Simulation summary

According to r²SCAN, orthorhombic LaAlP2 in Pnma, No. 62 has a high-frequency dielectric constant ε∞ (r2SCAN) of 12.01.

According to r²SCAN, triclinic MgZnGe2AsP3 in P1, No. 1 has a high-frequency dielectric constant ε∞ (r2SCAN) of 9.99.

At the r²SCAN level, trigonal Li3Ag2Sc3In2O10 in P-3m1, No. 164 shows a high-frequency dielectric constant ε∞ (r2SCAN) of 4.48.

At the r²SCAN level, rhombohedral NbSeF9 in R3, No. 146 shows a high-frequency dielectric constant ε∞ (r2SCAN) of 2.35.